DFT results

MS0 predicts that the (110) surface of K2MnH6 [Fm-3m] (8.6 Å film) has a net moment of 0.33 μB/atom.
r²SCAN+D3(BJ) gives the YbSn3 (111) surface [Pm-3m, no. 221] (5.3 Å slab) (remark: doubtful) a density of states within about 0.2 eV of the Fermi level of 0.530 states/eV per atom.
SevenNet-l3i5 (machine-learned potential) predicts that neutral interstitial Li in AcScTeO6 [P312, no. 149] (27-atom supercell, elemental reference states) has a defect formation energy of -1.09 eV.
r2SCAN meta-GGA predicts that a neutral Ti vacancy in Hf3TiC2N2 [P4/mmm, no. 123] (32 atoms/cell) has a density of states within about 0.4 eV of the Fermi level of 0.208 states/eV per atom.